Simulation summary

- quartz-type GeO<sub>2</sub>(0001), 7.7 Å thick layer: optB88-vdW surface formation energy 1.2 J/m2